Simulation summary

Calculations on the reaction Hf(MeCp)2Me2 → C14H19Hf* + H* (by C-H scission; Hf(MeCp)2Me2 = dimethylbis(methylcyclopentadienyl)hafnium) at a full inhibitor layer of butanethiol (bound by BuSH → C4H9S* + ½ H2; 6.1 per nm²), less one molecule per cell, on clean (110) surface of tungsten (1.48 nm² periodic slab model) with r2SCAN+rVV10 (remark: the reference layer relaxed to a lower form) yield a dTS(C–H), reacting atoms of 1.65 Å, a dTS(H–W), reacting atoms of 2.18 Å and a dTS(C–W), reacting atoms of 2.71 Å. With r2SCAN+rVV10, we obtain for the reaction HfCp2Me2 → C12H15Hf* + H* (by C-H scission; HfCp2Me2 = bis(cyclopentadienyl)dimethylhafnium) at a full inhibitor layer of butanal (bound by butanal → C4H7O* + ½ H2; 3.8 per nm²), less one molecule per cell, on bare Ru(0001) (1.57 nm² cell) (remark: an unconfirmed saddle) a dTS(C–H), reacting atoms of 1.58 Å, a dTS(H–Ru), reacting atoms of 1.65 Å and a dTS(C–Ru), reacting atoms of 2.07 Å. Calculations on the reaction Ru(EtCp)2 → C14H17Ru* + H* (by C-H scission; Ru(EtCp)2 = bis(ethylcyclopentadienyl)ruthenium) at a full inhibitor layer of (dimethylamino)trimethylsilane (bound by SiMe3(NMe2) → SiC5H14N* + ½ H2; 1.9 per nm²), less one molecule per cell, on bare Cu(110) (1.08 nm² cell) with r2SCAN+rVV10 yield a dTS(C–H), reacting atoms of 1.56 Å, a dTS(H–Cu), reacting atoms of 1.56 Å and a dTS(C–Cu), reacting atoms of 2.00 Å.